[r2SCAN] Ti4Mo5 (space group C2/m): reflectivity at 450 nm = 56 %, reflectivity at 550 nm = 57 %, reflectivity at 633 nm = 60 %, reflectivity at 650 nm = 60 %
[r2SCAN+rVV10] CsLiMnTe2 (space group I-4m2): electron occupation of the 5p subshell per tellurium atom = 5.1, occupied Te 5p band center relative to the valence band maximum = -1.71 eV
[r2SCAN] Zr5Al3 (space group I4/mcm): electron occupation of the 4d subshell per zirconium atom = 3.1, normalized first moment of the occupied Zr 4d projected density of states about EF = -1.46 eV, electron occupation of the 3p subshell per aluminum atom = 2.4, normalized first moment of the occupied Al 3p projected density of states about EF = -1.96 eV
[r2SCAN] ThHg3 (space group P6_3/mmc): electron occupation of the 6d subshell per thorium atom = 3.6, normalized first moment of the occupied Th 6d projected density of states about EF = -2.28 eV, electron occupation of the 5f subshell per thorium atom = 0.5, normalized first moment of the occupied Th 5f projected density of states about EF = -1.75 eV, electron occupation of the 5d subshell per mercury atom = 9.9, normalized first moment of the occupied Hg 5d projected density of states about EF = -7.63 eV
[HSE06] PbTiO3 (lead titanium oxide) (space group P2/c): calculated Eg (direct) = 4.06 eV, calculated Eg^SOC = 3.72 eV, calculated minimum vertical band gap in the presence of SOC = 4.02 eV
[r2SCAN] Y2Ir3CuGe4 (space group P-4m2): imaginary part of the interband dielectric function at 0.5 eV = 61, imaginary part of the interband dielectric function at 0.75 eV = 65, imaginary part of the interband dielectric function at 1 eV = 42, imaginary part of the interband dielectric function at 1.25 eV = 30, imaginary part of the interband dielectric function at 1.5 eV = 25, imaginary part of the interband dielectric function at 2 eV = 10
[r2SCAN] ScPdAgZn (space group F-43m): partial DOS of Sc 3d states at EF per eV and Sc atom = 0.96, partial DOS of Pd 4d states at EF per eV and Pd atom = 0.17, partial DOS of Ag 4d states at EF per eV and Ag atom = 0.054, partial DOS of Zn 3d states at EF per eV and Zn atom = 0.006
[r2SCAN] Y3Ir8Cu (space group R3m): imaginary part of the interband dielectric function at 3 eV = 13, imaginary part of the interband dielectric function at 5 eV = 7.3
[r2SCAN+rVV10] La4YSb5 (space group I4/m): C_abs/V of a small sphere in water (400–700 nm) = 12 μm²/μm³, C_abs/V of a small sphere in water (700–1350 nm) = 4.9 μm²/μm³
[r2SCAN] Ca3Ag2InAl6 (space group R-3m): electron occupation of the 4d subshell per silver atom = 9.8, normalized first moment of the occupied Ag 4d projected density of states about EF = -5.80 eV, electron occupation of the 5s subshell per indium atom = 1.2, normalized first moment of the occupied In 5s projected density of states about EF = -5.91 eV, electron occupation of the 5p subshell per indium atom = 2.6, normalized first moment of the occupied In 5p projected density of states about EF = -3.01 eV
[r2SCAN] Pb4Zr3TiO12 (PZT 75/25) (space group Cm): r2SCAN Eg w/o SOC = 3.36 eV
[r2SCAN] Ca4Cu3Si (space group Pmm2): bare plasma frequency ωpl = 3.32 eV, rms electron group velocity at EF = 4.51 ×10⁵ m/s, λ × ρ0 = 22.3 ×10⁻¹⁶ Ω m², minimum plasma energy ħω_p = 2.00 eV, maximum plasma frequency = 4.08 eV, resistivity × MFP along the best axis = 15.5 ×10⁻¹⁶ Ω m²